Simulation summary

Y2Sc2Ag7Hg (P1) by GAM => density of states within about 0.4 eV of the Fermi level 0.471 states/eV per atom
Zr4CN3 (P4/mmm) by DFT-PBEsol => density of states within about 0.4 eV of the Fermi level 0.294 states/eV per atom